Computed values

r2SCAN+rVV10 predicts that monoclinic Rb2LiPaTe4 in P2/m has a distance to the next valence band of 0.05 eV.
r2SCAN gives CsK2AuO2 in Pnma a distance to the next valence band of 0.00 eV.
r2SCAN+rVV10 predicts that K2PbCdCl6 in P4mm has a distance to the next valence band of 1.20 eV.
r2SCAN+rVV10 predicts that triclinic C18H18SiSn in P-1 has a distance to the next valence band of 0.00 eV.
r2SCAN+rVV10 predicts that triclinic C9H6N2O5 in P-1 has a distance to the next valence band of 0.00 eV.
r2SCAN+rVV10 gives TlDyCdCl6 in P-31c a distance to the next valence band of 0.33 eV.
r2SCAN+rVV10 gives CsHoSnCl6 in P312 a distance to the next valence band of 1.54 eV.
r2SCAN+rVV10 gives β-GeBr4 a distance to the next valence band of 0.00 eV.
r2SCAN+rVV10 gives trigonal LiCu5Br6 in P3m1 a distance to the next valence band of 0.00 eV.
r2SCAN+rVV10 gives rhombohedral BaPb4Cl10 in R-3m a distance to the next valence band of 0.11 eV.
r2SCAN+rVV10 gives triclinic C12H26Br2CaN6O8 in P-1 a distance to the next valence band of 0.07 eV.
r2SCAN gives Sr2MgN2 in Ibam a distance to the next valence band of 0.51 eV.
r2SCAN predicts that monoclinic AgAuS4 in P2/c has a distance to the next valence band of 0.00 eV.
r2SCAN gives monoclinic RhSF in P2_1/c a distance to the next valence band of 0.00 eV.
r2SCAN predicts that Y10Ta4O25 in Pm has a distance to the next valence band of 0.00 eV.
r2SCAN+rVV10 gives monoclinic Cs2Rb3KBr6 in C2/m a distance to the next valence band of 0.00 eV.
r2SCAN predicts that orthorhombic TlSn2SbO8 in Cmmm has a distance to the next valence band of 0.23 eV.
r2SCAN predicts that Li2In2GeS6 in Cc has a distance to the next valence band of 0.00 eV.
r2SCAN gives rhombohedral CsKGa2H8 in R-3 a distance to the next valence band of 0.00 eV.
r2SCAN+rVV10 predicts that FrYS2 in P63/mmc has a distance to the next valence band of 0.00 eV.
r2SCAN predicts that KGa(PO4)F in Pna21 has a distance to the next valence band of 0.00 eV.
r2SCAN+rVV10 predicts that orthorhombic Cs5SbO4F2 in Amm2 has a distance to the next valence band of 0.03 eV.
r2SCAN+rVV10 gives Na2LaBiTe4 in P2/m a distance to the next valence band of 0.07 eV.
r2SCAN+rVV10 predicts that monoclinic CsIBr4 in C2/c has a distance to the next valence band of 0.09 eV.
r2SCAN+rVV10 predicts that Tl2Ag2SnTe4 in Fmm2 has a distance to the next valence band of 0.21 eV.
r2SCAN gives K4OsO6 in R-3c a distance to the next valence band of 0.00 eV.
r2SCAN gives monoclinic CuAl(SO4)2 in C2/m a distance to the next valence band of 0.19 eV.
r2SCAN+rVV10 gives rhombohedral RbK2BiCl6 in R3 a distance to the next valence band of 0.60 eV.
r2SCAN predicts that rhombohedral Mg2ScTaO6 in R3 has a distance to the next valence band of 0.00 eV.
r2SCAN predicts that CaCuN in Cmcm has a distance to the next valence band of 0.00 eV.
r2SCAN predicts that Li2AlO(BO3) in P21/c has a distance to the next valence band of 0.00 eV.
r2SCAN gives trigonal KGaPH in P3m1 a distance to the next valence band of 0.00 eV.